[r2SCAN on HSE06 geometries] hafnium zirconate (space group #7), Y_{Zr}-W_{Hf} complex, polar orthorhombic phase, Hf and Zr in alternate (001) planes, charge -1, spin 1, about C1 symmetry, nucleus: O with 1 W at 2.10 Å, 2 Zr at 2.15 to 2.30 Å and 1 Hf at 2.22 Å, 2.1 Å from the atom with the most spin: net spin within the atom's Voronoi cell = 0.060 electrons
[DD-PBE0 on HSE06 geometries] diamond cubic Si (space group Fd-3m), Au on Si's site next to Ge on Si's site, charge +1, spin 1, about Cs symmetry, nucleus: Si with 4 Si at 2.34 to 2.36 Å, 3.88 Å from the atom with the most spin, mean of 2 alike (remark: the ground state is unsure; the isotropic part lacks core polarization): isotropic ²⁹Si hyperfine parameter A_iso = -4.60 MHz, anisotropic HF interaction constant b for ²⁹Si (defined by A∥ = a + 2b) = -2.08 MHz